Simulation summary

compound & space group & case & functional & result \\
\hline
Hg1 Mg2 & Pnma & (101)-oriented surface & PBEsol & work function Φ 3.75 eV \\
NdIrGeSi & Cmcm & - & r2SCAN & crystal density 9.34 g/cm^3; decomposition energy ΔE_d (compound minus competing phases) -6 meV atom⁻¹; Fermi-level density of states 0.41 per eV per atom \\
N1 Ta1 Ti1 & P4/nmm & - & r2SCAN & V/N 12.7 Å^3/atom \\
Mn4FeGe & Cmmm & - & r²SCAN, from the optical spectrum & ω_p,intra 2.82 eV \\
Ba2 N3 Ta1 & C2/c & - & r2SCAN & crystal density 6.79 g/cm^3; decomposition energy ΔE_d (compound minus competing phases) -256 meV atom⁻¹; cohesive energy 5.72 eV atom⁻¹ \\
Ni2 Sc3 & I4/mmm & - & r2SCAN & magnetic moment per atom 0.00 μB per atom \\
sulvanite-type Cu3VTe4 & P-43m & - & r2SCAN & bulk modulus K 34 GPa \\
C15 YRh2 & - & (100)-oriented surface & r2SCAN & work function Φ 3.61 eV \\
Cs1 Li2 P1 & Pmmn & - & HSE06 & calculated minimum direct band gap 1.65 eV \\
In1 S3 Sc1 & Cmc21 & - & r²SCAN+rVV10 & LTC in the direction of easiest heat flow at 300 K from the phonon Boltzmann equation at the r2SCAN level 8.29 W m-1 K-1 \\
Ge3 Ti5 & P63/mcm & - & r²SCAN with the coupling to phonons & Sommerfeld constant γ from r2SCAN 11.63 mJ/(mol K²) \\
Nb3Ir & Pm-3n & (321) surface & r2SCAN & work function Φ 3.86 eV \\
Ba1 Cd1 H1 Sb1 & P4/nmm & - & r2SCAN & electronic part of the relative permittivity at the r²SCAN level 10.15 \\
As1 B1 Ba3 O3 & P63/mmc & - & r²SCAN0 & magnetic moment per atom 0.00 μB per atom \\
Ni5Os2 & C2/c & (110) surface, no spin & r2SCAN & work function Φ 4.69 eV \\
Al4 C2 S1 Se1 & I-4 & - & r2SCAN & calculated Kane parameter E_p for the transition across the lowest direct bandgap 0.01 eV \\